Compound; Space group; Case; Theory; DFT-r2SCAN adsorption energy of atomic hydrogen [eV]; DFT-r2SCAN adsorption energy of atomic oxygen [eV]; r2SCAN adsorption energy of H relative to that of O [eV]
Pt5Ge2; C2/c; (1 0 0) facet; DFT (r2SCAN); -0.30; 1.32; -1.62